Formula & System & Functional & Remark & Result \\
\hline
bare (110)-oriented tantalum surface & surface Ta atom (bonded to H and 10 Ta; level with the adsorbate-free surface's top heavy atom; one of 2 alike) beside reacted EtOH (split into C2H5O (on Ta) and H (on Ta)), adsorption density 0.81 nm⁻² & r2SCAN+rVV10 & other products may be lower & tantalum–hydrogen bond length 2.04 Å; minimum bond distance r_min(Ta–Ta) 2.78 Å; d_max(Ta–Ta) 3.33 Å \\
adsorbate-free cubic-phase TaN(100) with structural distortion & surface Ta atom (bonded to H and 5 N; 0.5 Å below the adsorbate-free surface's top heavy atom) beside reacted SiHMe3 (split into C3H9Si (on N) and H (on Ta)), adsorption density 0.65 nm⁻² & r2SCAN+rVV10 & the thin slab distorts; the surface is metastable, as it has a lower form; other products may be lower & tantalum–hydrogen bond length 1.79 Å; minimum Ta–N bond length 2.24 Å; longest Ta–N bond length 2.35 Å \\